Computed values

Compound & Case & Theory & Remark & C_Q (e²qQ/h) of ⁶⁷Zn [MHz] & Quadrupolar asymmetry parameter η_Q \\
\hline
non-crystalline InGaZnO₄ formed by cooling at 270 kelvin per picosecond & Zn atom (bonded to 5 O; 3.49 Å from the defect) at interstitial H (charge -1; as a hydroxyl; nearest metals Ga at 2.4 Å, In at 2.5 Å, Zn at 2.5 Å, In at 2.8 Å and In at 2.8 Å) & DFT (r2SCAN) & such values missed their lab check; a learned potential made the glass; metals trap two of the electrons, and in HSE06 such forms are almost never as stable as charge +1; includes a lasting rearrangement of the glass; the sign means little, as η is near 1 & 12.5 & 0.93 \\